DFT results

MnTi2O6 (Pbcn) by r²SCAN => mean atomic volume 9.8 A^3/atom
Pd₅BiS₂ (No. 139) by r2SCAN+rVV10 => ρ_calc 9.40 g/cm³, decomposition energy (negative if stable) 109 meV/atom, E_coh 4.12 eV/atom, density of states at the Fermi level 0.47 per eV per atom
B₂₃C₁₈N₂₃ (No. 187) by r²SCAN => calculated Eg 0.00 eV
CrWO6 (C2/m) by r2SCAN+rVV10 => shear modulus μ 42 GPa, Young's modulus E 94 GPa
PdSe (No. 135), neutral Se vacancy (VSe), under selenium-rich conditions by r²SCAN => E_form 2.69 eV
Li₄Zn₂InSbS₈ (No. 3) by r2SCAN+rVV10 => heat of formation -0.99 eV/atom
Be₂Al₅Si₂As₉ (No. 5) by r²SCAN => K0 78 GPa
Mg₄Zr₅ (No. 194) by r²SCAN => ρ_calc 4.51 g/cm³, E_coh 3.89 eV/atom, density of states at the Fermi level 0.667 per eV per atom
Ti₈Ta₂₄CuHg₇ (No. 99) by r²SCAN => heat of formation -0.02 eV/atom
HfRhAs (No. 186) by r²SCAN => magnetization M 0.00 μB/atom
TlCo3S5 (P21/m) by r2SCAN+rVV10 => heat of formation -0.50 eV/atom
Mg₂ZnP₃H₃ (No. 5) by HSE => magnetization M 0.00 μB/atom